First-principles data

| formula | space group | case | functional | remark | result |
|---|---|---|---|---|---|
| ferroelectric orthorhombic hafnia | - | defect pair of a C-for-O substitution and a Mg-for-Hf substitution (CO–MgHf), lowest-energy configuration for each charge state | hybrid DFT (HSE06) | not checked against measurements | relaxation volume ΔV_rel of the +1 charge state, Fermi energy at the valence band edge 1.6 Å^3; relaxation volume for q = +1, EF at the CBM 3.0 Å^3 |
| amorphous In-Ga-Zn-O (In:Ga:Zn = 4:2:3) | - | O atom (bonded to 3 In and 1 Ga; 2.73 Å from the defect) at an O vacancy (charge +2; the missing O was bonded to 2 In and 2 Zn; nearest metals In at 2.2 Å, Zn at 2.3 Å, Zn at 2.4 Å, In at 2.5 Å and In at 3.4 Å) | HSE06 on r²SCAN geometries | such values missed their lab check; a learned potential made the glass | NQCC C_Q for ¹⁷O -3.33 MHz |
| disilicon dinitride oxide (Si2N2O) | #36 | H interstitial migration, path: the lowest for long-range travel along one line, charge +1 | DFT (r2SCAN) | a rival form or path lies close; not checked against measurements | lowest principal value of the elastic dipole difference, saddle point minus orientation-averaged ground state (positive = expansive) -1.4 eV; middle eigenvalue of ΔP = P_saddle − ⟨P_ground state⟩, with ⟨ ⟩ the average over orientations (positive for lattice expansion) 3.6 eV; largest principal value of the saddle-point elastic dipole tensor relative to the orientationally averaged ground-state dipole tensor (positive for lattice expansion) 7.3 eV |
| a single Mo adatom on W(110) | - | - | transition-state theory on RPBE with r²SCAN+rVV10's prefactor | the same calculation in r2SCAN+rVV10 missed its lab check on barriers | per-path rate constant for hopping in the lowest-barrier direction at 25 °C 0.14 s⁻¹; per-path rate constant for hopping in the lowest-barrier direction at 100 °C 62 s⁻¹; per-path rate constant for hopping in the lowest-barrier direction at 250 °C 64000 s⁻¹; per-path rate constant for hopping in the lowest-barrier direction at 400 °C 3e+06 s⁻¹ |
| gaseous InCl2(iPr-amd) | - | iPr-amd: N,N'-diisopropylacetamidinato | PBE0-D3(BJ) | - | interatomic distance between the central indium atom and the chlorine atom of the ligand 2.330 Å; interatomic distance between the central indium atom and the nitrogen atom of the ligand 2.162 Å; intrinsic atomic orbital charge on the central In 1.00 e; net Bader charge on the In center 1.68 e |
| two-atom system of uncharged Ni and Kr in free space | - | head-on approach along the lowest potential curve found, at the stated c.m. energy | scalar-relativistic LDA | not checked against measurements | minimum internuclear distance at a collision energy of 1 eV 1.765 Å; minimum internuclear distance at a collision energy of 3 eV 1.645 Å; minimum internuclear distance at a collision energy of 10 eV 1.459 Å; minimum internuclear distance at a collision energy of 30 eV 1.249 Å; minimum internuclear distance at a collision energy of 100 eV 1.003 Å; minimum internuclear distance at a collision energy of 300 eV 0.797 Å |
| gallium(III) nitride (GaN) | #216 | substitutional Sc on the Ga site at the (111) intrinsic stacking fault, charge state 0 | HSE06 on r²SCAN geometries | not checked against measurements | segregation energy at the site closest to the fault plane (negative = bound) -0.089 eV |
| Cu2O(100) with 5.6×10¹⁴ cm⁻² bridging OH (copper native oxide model) | - | tetrakis(dimethylamido)hafnium adsorbed on a full inhibitor layer of ethanol (bound by EtOH + OH* → C2H5O* + H2O; 5.6 per nm²), 1.43 nm² supercell | rev-vdW-DF2//r²SCAN+rVV10 | not checked against measurements | energy change on adsorption of the intact molecule (negative if bound) -0.52 eV |
| W-substitutional Pd in freestanding ML 2H-WSe2 | - | - | rev-vdW-DF2 | not checked against measurements | neutral defect formation energy E_f with respect to fcc palladium and bcc tungsten 3.60 eV |
| non-crystalline In-Zn oxide of metal composition In:Zn = 1:1 | - | In atom (bonded to 6 O; 3.96 Å from the defect) at an O vacancy (charge 0; the missing O was bonded to 2 In and 1 Zn; nearest metals In at 1.7 Å, Zn at 2.0 Å, In at 2.2 Å, In at 3.1 Å and Zn at 3.8 Å) | LAK on r²SCAN geometries | such values missed their lab check, which had only other elements; a learned potential made the glass | QCC C_Q for In-115 40 MHz |
| CuCl2 bulk | C2/m | etch reaction CuCl2(s) + 2 CH3OH(g) → Cu(OCH3)2(g) + 2 HCl(g) | HSE06-D3(BJ)//r²SCAN+rVV10 | only r2SCAN+rVV10 has a lab check's verdict | overall reaction energy per atom removed 3.70 eV |
| MgZn2-type Cd2Ca | - | r2SCAN-optimized geometry | r²SCAN + spin-orbit coupling + Boltzmann transport with a constant mean free path | not checked against measurements | transverse Lorentz-force magnetoresistance Δρ/ρ (mean over three axes, B × MFP = 100 T nm) 4.5 %; transverse Lorentz-force magnetoresistance Δρ/ρ (mean over three axes, B × MFP = 1000 T nm) 87 %; longitudinal orbital MR ratio [ρ(B) − ρ(0)]/ρ(0) at Bℓ = 100 T nm, three-axis mean 1.6 %; longitudinal orbital MR ratio [ρ(B) − ρ(0)]/ρ(0) at Bℓ = 1000 T nm, three-axis mean 20 % |
| reaction Ir(hfac)(CO)2* + O* → Ir(hfac)(CO)* + CO2* on Ir(111) | - | hfac: hexafluoroacetylacetonate | r²SCAN+rVV10//rev-vdW-DF2 | this method puts whole depositions too far uphill | ΔrE for separately adsorbed species 0.77 eV |
| gaseous TaCl2(OH) | - | name: dichloro(hydroxo)tantalum | binary-encounter-Bethe (BEB) theory on Hartree-Fock orbitals with an ωB97M-V threshold | not checked against measurements; Hartree-Fock's electronic state may differ from DFT's; a ground state's spin is unsure; spin-contaminated | kiz (Maxwellian, Te = 2 eV) 7.7e-16 m³/s; kiz (Maxwellian, Te = 3 eV) 4.3e-15 m³/s; kiz (Maxwellian, Te = 5 eV) 2.2e-14 m³/s; kiz (Maxwellian, Te = 10 eV) 9.8e-14 m³/s |
| magnesia (MgO) | #225 | interstitial K atom (K_{i}) | DD-RSH-CAM | a lower state may be missing; this method missed its lab check | maximum stable charge state 1 e; q_min (lowest stable charge state) 0.00 e |
| an O vacancy with added S near the interface of amorphous HfO2 on amorphous InGaZnO4 | - | 0.8 Å into the amorphous InGaZnO4 from interface 1 | hybrid DFT (HSE06) | one site in one model; this method missed its lab check | a_iso (33S, atom with the most spin, q = +1) 95.1 MHz |
| organosilicate glass (SiCOH) with CH3/Si = 2/3 (Si27C18O45H54 model) | - | reaction Si-O + NH3 → Si-NH2 + H-O of one molecule with one Si-O bond, representative scissile bond of 1.63 Å, attacked Si center bearing 3 O and 1 C, departing O 2-fold coordinated by Si with a bond angle of 148° | r²SCAN+rVV10 | this method missed its lab check on reaction energies; the glass is a bond-switching model | reaction energy relative to the gas-phase molecule and the pristine glass (negative = exothermic) 0.57 eV |
| gaseous IrMeF3 | - | name: trifluoro(methyl)iridium | CCSD(T)//ωB97X-D3(BJ) | not checked against measurements; a ground state's spin is unsure; spin-contaminated | vertical ionisation energy (VIE) 10.90 eV |
| amorphous In-Ga-Zn oxide (In:Ga:Zn = 2:3:1) | - | O atom (bonded to 1 In, 1 Ga and 1 Zn at 1.80 to 2.13 Å), defect-free, quenched sample 2 | HSE06 on r²SCAN geometries | such values missed their lab check; a learned potential made the glass | NQCC C_Q for ¹⁷O 6.25 MHz |
| NH2/NH-terminated amorphous Si3N4 (4.3 NH2/nm², 4.3 NH/nm²) | - | reaction N-H* + HfI4 → N-HfI3* + HI at a full inhibitor layer of acetic acid (bound by AcOH + NH2* → C2H3O2* + NH3; 4.3 per nm²), 1.16 nm² supercell | r²SCAN+rVV10 | not checked against measurements; its edge-sharing tetrahedra may be unusually reactive; one patch of a glass that a learned potential made; the slab has a lower form | saddle-point energy relative to the isolated reactants 0.36 eV; activation energy Ea referenced to the adsorbed state 1.77 eV; shift of the transition-state energy by the inhibitor, inhibited less uninhibited surface, each at its best site 1.71 eV; E(adsorbed products) − E(separated reactants) -0.15 eV; reaction energy including product desorption, relative to the separated reactants -0.13 eV |
| low-density amorphous structure of InGaZnO4 at 4.75 grams per cubic centimetre | - | Ga atom (bonded to 4 O; 2.35 Å from the defect) at interstitial H (charge +1; as a hydroxyl; nearest metals Ga at 2.3 Å, Ga at 2.6 Å, In at 2.7 Å, Ga at 2.9 Å and Ga at 3.1 Å) | DFT (r2SCAN) | such values missed their lab check; a learned potential made the glass; includes a lasting rearrangement of the glass | NQCC C_Q for Ga-71 16.1 MHz; EFG tensor asymmetry 0.47 |
| titanium mononitride (TiN) | #225 | unsupported (110) film with a thickness of 0.75 nm, made, 5-atomic-layer-thick film | PBEsol on rescaled r²SCAN geometries | not checked against measurements | energy per atom relative to the bulk crystal at 0 K 0.476 eV atom⁻¹; energy relative to bulk, normalised to the nominal surface area (T = 0 K) 3.05 J/m² |
| the reaction CHNH* → CH* + NH* on Al-terminated γ-TiAl(110) | - | - | RPBE//rev-vdW-DF2 | not checked against measurements | ΔrE for separately adsorbed species -1.24 eV |
| gaseous VCl3(NMe2) | - | name: trichloro(dimethylamido)vanadium | ωB97M-V//ωB97X-D3(BJ) | - | V 3d character of the excess-electron orbital in the relaxed anion 58 %; N 2p character of the excess-electron orbital in the relaxed anion 20 %; Cl 3p character of the excess-electron orbital in the relaxed anion 15 %; H 1s character of the excess-electron orbital in the relaxed anion 4 %; √⟨r²⟩ of the excess-electron orbital at the anion's equilibrium structure 1.6 Å |